First-principles data

| Compound | System | Theory | Remark | XPS chemical shift ΔE_b of the O 1s level relative to its mean in the defect-free film [eV] |
|---|---|---|---|---|
| InGaZnO₄ in the amorphous state | O atom (neighbours Ga at 1.85 Å (which has 4 O), Zn at 1.89 Å (3 O), Zn at 1.98 Å (4 O); 3.93 Å from the defect) at an O vacancy (charge +2; the missing O was bonded to 2 Ga and 1 Zn; nearest metals Zn at 1.8 Å, Ga at 2.2 Å, Ga at 2.3 Å, Zn at 2.9 Å and Zn at 3.4 Å) | r²SCAN ΔSCF | not checked against measurements; a learned potential made the glass; without the cell's charged background, about 0.2 eV higher per unit of positive charge | 0.41 |